DFT results

| compound | symmetry | case | functional | result |
|---|---|---|---|---|
| La3Sn3Y2 | P6_3/mcm | - | HSE06 hybrid DFT | DOS near EF (about ±0.4 eV) 0.688 states/eV per atom |
| PdNi7 | P4/mmm | Pt substituting for Ni (site 3 of 4), 3.57% Pt | r2SCAN meta-GGA | DOS near EF (about ±0.4 eV) 1.167 states/eV per atom; DOS spin polarization near EF -74.35 %; net spin magnetization integrated over the cell 21.41 Bohr magnetons; maximum local spin moment 0.815 Bohr magnetons |
| Hf6RhSn2 | P-62m | neutral Hf_Sn, supercell of 27 atoms | MS0 | DOS near EF (about ±0.4 eV) 0.833 states/eV per atom |
| Sn2Mo2S7Te | Cm | Ta substituting for Mo, 1 in 6 | HSE06 hybrid DFT | DOS near EF (about ±0.4 eV) 0.199 states/eV per atom |